Calculated properties

## In-Ga-Zn oxide (amorphous, 3:1:1 metal atomic ratio), O atom (neighbours Ga at 1.93 Å (which has 5 O), In at 2.07 Å (6 O), In at 2.19 Å (6 O)), non-defective cell, melt-quench realization 7
LAK ΔSCF on r2SCAN geometries results
remark: not checked against measurements; a learned potential made the glass
core-level O 1s binding-energy shift (relative to its element's mean in the defect-free film): -0.72 eV

## bare hexagonal La2O3(0001), ordered monolayer of the amine C4H11N (R-NH2 → RNH2*, R = butyl)
rev-vdW-DF2 results
remark: this kind of calculation missed its lab check
packing density with the lowest energy per molecule (out of 2.99, 3.74 and 4.99): 2.99 molecules/nm²

## bare tetragonal SrTiO3(001), SrO-ended, ordered monolayer of the carboxylic acid C19H38O2 (R-COOH → RCOO* + H*, R = octadecyl, H* on a surface anion), grafting density 4.95 molecules/nm², 3 per simulation cell
BEEF-vdW on rev-vdW-DF2 geometries results
remark: this kind of calculation missed its lab check; such changes were mostly too negative
change in work function on coating (the step in the vacuum level, with no band bending): 2.18 eV

## Mg diffusion along the Σ5 (001) twist grain boundary in fcc Cu
PBEsol results
remark: the same calculation in r2SCAN missed its lab check
segregation energy from its most stable site in bulk Cu (negative if bound): -0.49 eV

## cubic diamond (carbon), V(C)-H(i) pair, total spin moment of 0 μB in the +1 charge state and 1 μB in the 0 charge state
HISS results
remark: may be a broken-symmetry spin state
mass-weighted displacement ΔQ between the charge states (+1/0): 0.36 amu^½ Å
largest displacement of an atom between the charge states (+1/0): 0.07 Å

## silicon–silicon bond cleavage of SiH3–SiH3 by F⁻ in water, modelling silicon, 6 extra explicit H2O, [etchant] = 1 M, direct, adduct-free alternative to the lowest pathway found
LC-ωPBE-D3(BJ)/SMD//B3LYP-D4 results
remark: this method missed its lab check; rough, as a constrained structure stands in for a saddle
Gibbs energy barrier at 25 °C (largest rise from the reactants or any minimum reached first): 116.0 kJ/mol

## amorphous ternary oxide containing indium and zinc in a mole ratio of 1 to 2, O atom (of those within 4 Å) whose 1s level changes most at interstitial H (charge -1)
r2SCAN results
remark: such values missed their lab check; a learned potential made the glass; some sites may ionize in a larger cell; some sites aren't minima in HSE06; some sites include a lasting rearrangement of the glass; most sites probably have a lower form
size of the quadrupole coupling C_Q of ¹⁷O (mean over 28 sites): 3.01 MHz
size of the quadrupole coupling C_Q of ¹⁷O (lowest of 28 sites): 1.07 MHz
size of the quadrupole coupling C_Q of ¹⁷O (highest of 28 sites): 6.01 MHz
scatter (1σ) of the size of the quadrupole coupling C_Q of ¹⁷O (over 28 sites): 1.33 MHz
size of the quadrupole coupling C_Q of ¹⁷O (mean over the 10 sites where it's bonded to 2 In and 2 Zn): 2.83 MHz
size of the quadrupole coupling C_Q of ¹⁷O (mean over the 3 sites where it's bonded to 3 In): 5.50 MHz

## Al/Ru-terminated RuAl(110) slab with Ir substituted for one of its top-layer Ru atoms
BEEF-vdW on rescaled rev-vdW-DF2 geometries results
remark: the same calculation in rev-vdW-DF2 missed its lab check on pure metals
substitution energy (Ir taken from solid Ir, Ru returned to solid Ru): -0.78 eV
segregation energy (from the like site 4.2 Å deep, negative if this site is favored): 0.02 eV

## S single adatom on wurtzite-structure ZnO (10-10), no adsorbates
r2SCAN+rVV10 results
distance to the nearest Zn atom (at the easiest hop's saddle): 2.26 Å
height above the clean surface's outermost atom (at the easiest hop's saddle): 1.59 Å
Bader charge (at the easiest hop's saddle): -0.22 e
magnitude of its Hirshfeld spin moment (at the easiest hop's saddle): 1.32 μB

## In-Ga-Zn oxide (amorphous, 3:2:1 metal atomic ratio), O atom (bonded to 2 In and 1 Ga; 3.08 Å from the defect) at an O vacancy holding one H (charge -1; as H on metal; the missing O was bonded to 4 In; nearest metals In at 1.9 Å, In at 2.1 Å, In at 2.4 Å, In at 2.9 Å and Ga at 3.5 Å)
r2SCAN results
remark: not checked against measurements; a learned potential made the glass; it may ionize in a larger cell; metals trap two of the electrons, and in HSE06 such forms are almost never as stable as charge +1; without the cell's charged background, about 0.2 eV higher per unit of positive charge; with the core hole its sign may differ
initial-state O 1s binding-energy shift (relative to its element's mean in the defect-free film): -0.57 eV
initial-state O 1s binding-energy shift (relative to the same atom without the defect): -0.03 eV

## slab model of the orthorhombic Pca21 HfO2 (111) surface (free-standing, 5 cation layers), bulk P along [001], HCl surface density of 3 per 45 Å² on each of the two faces
r2SCAN+rVV10 results
remark: not checked against measurements; includes the effect of the field from its faces' net charge
excess stress per face along the cell's 7.11 Å edge (positive if tensile): -1.64 N/m
magnitude of the shear excess stress per face along the cell's 7.11 Å edge: 0.95 N/m

## In-Ga-Zn oxide (amorphous, 4:2:3 metal atomic ratio), O atom (neighbours Zn at 1.87 Å (which has 4 O), In at 2.04 Å (5 O), In at 2.12 Å (5 O)), quenched sample no. 6, free of defects, convolved with a 1 eV broadening function, energies calibrated on the observed peak of ZnO
r2SCAN with half a core hole results
remark: not checked against measurements; a learned potential made the glass
peak cross-section of the O K-edge absorption (1st of 3 peaks): 0.93 Mb
peak cross-section of the O K-edge absorption (2nd of 3 peaks): 0.93 Mb
peak cross-section of the O K-edge absorption (3rd of 3 peaks): 0.57 Mb

## gaseous Al(O2CH)2, name: bis(formato)aluminium
binary-encounter-Bethe (BEB) theory on G0W0 levels//ωB97X-D3(BJ) results
remark: not checked against measurements
total electron-impact ionization cross section at 8 eV: 0.0163 Å²
total electron-impact ionization cross section at 10 eV: 0.325 Å²
total electron-impact ionization cross section at 12 eV: 0.603 Å²
total electron-impact ionization cross section at 15 eV: 1.55 Å²
total electron-impact ionization cross section at 20 eV: 3.74 Å²
total electron-impact ionization cross section at 30 eV: 7.52 Å²

## In-Ga-Zn oxide (amorphous, 1:3:2 metal atomic ratio), O vacancy with one H 4.2 Å away (charge 0; as H on metal; the missing O was bonded to 2 In and 1 Ga; the metals nearest to the vacant site are Ga at 1.9 Å, Zn at 1.9 Å, Zn at 2.3 Å, In at 3.1 Å and Ga at 3.8 Å)
HSE06 results
remark: not checked against measurements; a learned potential made the glass; a separate and much higher structure than the next lower charge's
energy relative to the mean of the two neighbouring charge states (positive if this form is never stable): 2.37 eV

## α-aluminum(III) oxide in R-3c, #167, C(O)-Ca(Al) pair, charge -1, spin 1, about C1 symmetry, nucleus: C with 3 Al at 1.91 to 2.08 Å and 1 Ca at 2.34 Å, part of the defect and with the most spin
HSE06 results
principal ¹³C hyperfine value (smallest in size): -45.9 MHz
principal ¹³C hyperfine value (middle in size): 55.9 MHz
principal ¹³C hyperfine value (largest in size): 65.8 MHz
core-polarization part of the isotropic ¹³C hyperfine coupling: -79.8 MHz

## hydroxylated monoclinic ZrO2(-111) with 4.5 bridging OH per nm², ordered monolayer of the silanetriol C8H20O3Si (O-H* + R-Si(OH)3 → O-Si(OH)2R* + H2O, R = octyl)
rev-vdW-DF2 results
remark: not checked against measurements; the silanes aren't cross-linked; a small difference, which magnifies errors; at one density or more, includes a rearrangement of the surface; at one density or more, protons moved, so the layer isn't quite the equation's product
reaction energy per added molecule (on going from 2.25 to 4.51 per nm², negative if favourable): -1.2 eV

## gaseous Ga2(C5H4N)2(Me)4 in the saturated vapor over solid Ga2(C5H4N)2(Me)4 (C5H4N has SMILES [c-]1ccccn1), molecular solid with C2/c symmetry, 4-formula-unit primitive cell, idealized ordered version of a disordered crystal
rev-vdW-DF2 results
remark: this method missed its lab check on differences between like compounds; melting and decomposition are ignored; this method overstates metal-organics' vapor pressures, on average over tenfold; this functional's sublimation energies depend on the pseudopotentials
mole fraction (at the temperature where the vapor pressure is 1 Torr): 1

## N vacancy with added H and F near the interface of Al2O3 on GaN(0001), distance from interface 1 1.5 Å, within GaN, (0001) Ga-face in contact with Al2O3
r2SCAN results
remark: one site in one model; includes a wider rearrangement of the stack; an unsure charge correction; not checked against measurements
binding energy (positive if bound) relative to a free H atom and a free F atom (charge -3 before and after): 7.85 eV

## the Si vacancy on Si/Ti-terminated C54 TiSi2(100), ideal cut, with a the shortest axis and c the longest
PBEsol results
remark: the same calculation in r2SCAN missed its lab check on pure metals' adatoms; its lowest form is Si vacancy plus Si on Ti's site plus Ti on Si's site; a lower path may exist; may depend on the cell's size; may not be converged with the cell's size; this ideal face wouldn't be stable in equilibrium
migration barrier (along [0-11]): 1.27 eV
migration barrier counted from the lowest metastable state on its path (along [0-11]): 0.84 eV
saddle-point energy relative to the unreconstructed defect (along [0-11]): 0.94 eV

## Si(111)-(2×2) with adatoms and rest atoms and 7.8 HCl nm⁻² adsorbed on the initially clean surface, in-plane supercell area: 1.53 nm2
r2SCAN+rVV10 results
remark: a rebuilt layer, which a real surface needn't reach
mean Bader charge (added Cl bonded to 1 Si): -0.76 e
mean Cl-Si bond length (added Cl bonded to 1 Si): 2.053 Å

## Ni(NO) adsorbed on the Al-terminated Ni2Al3(10-11) surface
RPBE//rev-vdW-DF2 results
remark: the same calculation in rev-vdW-DF2 missed its lab check; a ligand is bound by another atom than usual; some starts fell apart, so it may be short-lived
formation energy (against Ni(s), NH3(g), H2O(g) and H2(g)): 1.59 eV

## In-Ga-Zn oxide (amorphous, 2:1:3 metal atomic ratio), Zn atom (bonded to 4 O; 2.84 Å from the defect) at interstitial H (charge -1; as H on metal; nearest metals Zn at 1.7 Å, In at 1.8 Å, Zn at 2.7 Å, Zn at 2.8 Å and Zn at 3.0 Å)
r2SCAN results
remark: not checked against measurements; a learned potential made the glass; usually not the lowest form at this charge; includes a lasting rearrangement of the glass; without the cell's charged background, about 0.2 eV higher per unit of positive charge; with the core hole its sign may differ
initial-state Zn 1s binding-energy shift (relative to its element's mean in the defect-free film): -0.05 eV
initial-state Zn 1s binding-energy shift (relative to the same atom without the defect): 0.01 eV

## gas-phase protonolysis TS for Ta(CH3)3Cl2 + CH3C(O)OH → Ta(CH3C(O)O)(CH3)3Cl + HCl, singlet-state reaction
ωB97X-D3(BJ) results
H-Cl distance (forming bond): 1.41 Å
H-Cl Mayer bond order (forming bond): 0.71

## H interstitial defect near the Si3N4–GaN(1-100) interface, 4.6 Å from interface 2 in a-Si3N4, bonded to 1 N for q = +1 and to 1 Si for q = -1
HSE06 results
remark: one site in one model
net spin moment (charge state -1): 0.00 μB
length of the H atom's shortest bond, to Si (charge state -1): 1.523 Å
intrinsic atomic orbital (IAO) charge of the H atom (charge state -1): -0.27 e

## bare Ge(100), with buckled dimers (p(2×2)), surface Ge atom (bonded to 3 Ge, and to W of the adsorbate; 0.4 Å below the adsorbate-free surface's top heavy atom; one of 2 alike) beside the adsorbed product of the step WF5* → WF4* + F* (earlier: WF6 dissociates at its bond to F), coverage 0.78 per nm²
r2SCAN ΔSCF on r2SCAN+rVV10 geometries results
remark: its lab check passed, but had no case like this; a 3p hole stands in for the 3d one; the product may have lower forms
initial-state part of the Ge 3d5/2 shift (relative to the substrate's own line): -0.24 eV

## WOCl3 adsorbed on Si-terminated tetragonal WSi2(112) precovered with 14.5 Si per nm², 1.24 nm² cell
rev-vdW-DF2 results
remark: the surface itself rearranges; the layer rearranges into a lower form than its reference; the search may have missed a lower arrangement of the layer
shortest bond from adsorbate W to surface Si: 2.48 Å
shortest bond from adsorbate Cl to surface Si: 2.31 Å
shortest bond from adsorbate O to surface Si: 1.69 Å
longest W-Cl bond length within the adsorbate: 2.56 Å
W-O bond length within the adsorbate: 1.90 Å

## amorphous ternary oxide containing gallium and zinc in a mole ratio of 5 to 1, O atom (bonded to 2 Ga and 2 Zn at 1.88 to 2.13 Å), non-defective cell, melt-quench realization 4
HSE06 on r2SCAN geometries results
remark: such values missed their lab check; a learned potential made the glass; the sign means little, as η is near 1
quadrupole coupling C_Q of ¹⁷O: 2.13 MHz

## single In atom adsorbed at a close-packed step of Nb(110)
transition-state theory on RPBE with PBEsol's prefactor results
remark: the same calculation in r2SCAN+rVV10 missed its lab check on barriers; the slab's magnetism may be an artefact
rate per path of hopping along the step's foot (25 °C): 4.5e+08 s⁻¹
rate per path of hopping along the step's foot (100 °C): 2.4e+09 s⁻¹
rate per path of hopping along the step's foot (250 °C): 1.6e+10 s⁻¹
rate per path of hopping along the step's foot (400 °C): 4.6e+10 s⁻¹

## Ru(CO)4* → Ru(CO)3* + CO* on Ru(0001) with 7.9 CO/nm² preadsorbed, periodic surface cell of 1.02 square nanometres
RPBE//rev-vdW-DF2 results
remark: only an estimate, as no saddle converged
energy of the transition state relative to the gas-phase reactant: -0.04 eV

## TaAl3 in I4/mmm, cleavage on the (110) plane, D022 structure, cut between atomic planes 1.36 Å apart, with Al outermost on one side and Ta and Al on the other
r2SCAN+rVV10 on r2SCAN geometries results
remark: not checked against measurements
relaxed work of separation (both faces together, in the 1×1 cell): 4.65 J/m²

## amorphous ternary oxide containing indium and gallium in a mole ratio of 1 to 5, O atom (of a hydroxyl; neighbours Ga at 2.02 Å (which has 5 O), Ga at 2.03 Å (5 O); H at 0.973 Å; 0.97 Å from the defect) at interstitial H (charge -1; as a hydroxyl; nearest metals Ga at 2.3 Å, Ga at 2.5 Å, Ga at 2.6 Å, Ga at 2.7 Å and Ga at 2.9 Å)
HSE06 ΔSCF on r2SCAN geometries results
remark: a learned potential made the glass; metals trap two of the electrons, and in HSE06 such forms are almost never as stable as charge +1; includes a lasting rearrangement of the glass; without the cell's charged background, about 0.2 eV higher per unit of positive charge
core-level O 1s binding-energy shift (relative to its element's mean in the defect-free film): 0.56 eV

## reaction Rh(acac)(cod)* → Rh(cyclo[CCH2CH2CHCHCH2CH2CH])(acac)* + H* on Rh(211) precovered with 5.6 CH3 per nm², 1.78 nm² cell, acac: acetylacetonate, cod: 1,5-cyclooctadiene
r2SCAN+rVV10//rev-vdW-DF2 results
remark: the same calculation in rev-vdW-DF2 missed its lab check on clean surfaces' barriers; the slab's lower magnetic state isn't used
activation barrier from the adsorbed reactant: 0.40 eV
energy of the transition state relative to the gas-phase reactant: -1.22 eV